Computed values

| Formula | System | Theory | Remark | Shortest Ti-N bond distance [Å] | max. Ti-N bond distance [Å] | Ti(surface)-N(adsorbate) bond distance [Å] |
|---|---|---|---|---|---|---|
| bare TiN(100) surface | surface Ti atom (bonded to 5 N, and to N of the adsorbate; 0.4 Å above the adsorbate-free surface's top heavy atom) beside intact adsorbed NH, surface concentration Γ = 0.86 nm⁻² | r2SCAN+rVV10 | a bond of the surface opens | 2.19 | 2.61 | 1.71 |